At the r²SCAN+rVV10 level, single Ti atom on suspended monolayer h-BN with a B monovacancy, 6% biaxial tension applied (remark: this method missed its lab check) shows a most favourable site energy, adatom on the perfect sheet taken as zero of -10.83 eV and an energy relative to an adatom on the pristine sheet at the transition state for passing through of -10.61 eV.